Calculated properties

At the rev-vdW-DF2//r²SCAN+rVV10 level, the reaction Al* + 3 F* + NH3(g) → AlF2(NH2)(g) + HF(g) at the added Al atom (originally bonded to 5 F) on α-AlF3(01-12) with one added AlF3 unit (1.92 nm² cell) (remark: r2SCAN+rVV10 missed its lab check on which materials etch) shows an overall reaction energy, normalized per atom removed of 3.68 eV.
According to HSE06-D3(BJ)//r²SCAN+rVV10, the reaction Hf* + 4 F* + 4 SiH4(g) → Hf vacancy + HfH4(g) + 4 SiH3F(g) at a top Hf atom (originally bonded to 6 F) on HfF$_4$($\bar{1}$11) (in-plane supercell area: 1.78 nm2) (remark: r2SCAN+rVV10 missed its lab check on which materials etch) has an overall reaction energy, normalized per atom removed of 7.61 eV.
According to rev-vdW-DF2//r²SCAN+rVV10, the reaction Hf* + 4 F* + PMe3(g) → Hf vacancy + HfF4(PMe3)(g) at a top Hf atom (originally bonded to 6 F; already out on the surface, 6.3 Å from its lattice site) on fluorinated m-HfO$_2$($\bar{1}$11) with 18.3 F/nm² (surface: rebuilt, cell area: 1.31 nm²) (remark: not checked against measurements; the surface has many rebuilt forms, and lower ones may exist; the surface is metastable, as it has a lower form) has an overall reaction energy, normalized per atom removed of 1.17 eV.
At the HSE06-D3(BJ)//r²SCAN+rVV10 level, the reaction Ga* + 3 F* + 2 Zn(C2H5)2(g) → Ga vacancy + GaF(C2H5)2(g) + 2 ZnF(C2H5)(g) at a top Ga atom (originally bonded to 5 F) on GaF$_3$(01$\bar{1}$2) at its fivefold site (in-plane supercell area: 2.01 nm2) (remark: r2SCAN+rVV10 missed its lab check on which materials etch) shows an overall reaction energy, normalized per atom removed of 3.35 eV.